crystal & symmetry & case & functional & remark & result \\
\hline
K2PbSnCl6 (potassium lead tin chloride) & R3 & - & PBEsol & - & directional harmonic mean hole mass ⟨1/m$_{h}$*⟩⁻¹ 0.438 m_0; VRH shear modulus G 5.41 GPa; polycrystalline Young's modulus (Hill) 14.96 GPa; C$_{11}$ 30.65 GPa; C$_{12}$ 20.99 GPa \\
ReB$_{2}$ & No. 166 & - & revTPSS & - & density of states within about 0.2 eV of the Fermi energy 0.285 states/eV per atom \\
HgCaSe$_{2}$ & No. 166 & - & AM05 & doubtful: the cell is unstable against strain in DFT & VRH shear modulus G 20.85 GPa; polycrystalline Young's modulus (Hill) 56.19 GPa; C$_{11}$ 96.19 GPa; C$_{12}$ 46.86 GPa; C$_{13}$ 45.76 GPa; C$_{33}$ 84.08 GPa \\
Ag$_{3}$SbS$_{2}$TeSe & No. 1 & - & PBEsol & - & bulk modulus B$_{0}$ 27 GPa \\
ZnIr$_{2}$V & No. 123 & pressurized to 2 GPa & HSE06 & - & lowest zone-centre optic mode frequency (negative when imaginary) 76.49 1/cm \\
ordered ZnS$_{0.5}$Te$_{0.5}$ & No. 156 & - & PBEsol & - & bulk modulus B$_{0}$ 60 GPa \\
ordered Ga$_{0.625}$Al$_{0.375}$P & No. 160 & - & r2SCAN+rVV10 & doubtful: it includes the strain energy of another functional's geometry & ΔE$_{f}$ -0.59 eV per atom \\
Au$_{3}$BaSi & No. 221 & - & PET-MAD-S 1.6 (machine-learned potential) & - & lowest zone-centre optic mode frequency (negative when imaginary) -65.02 1/cm \\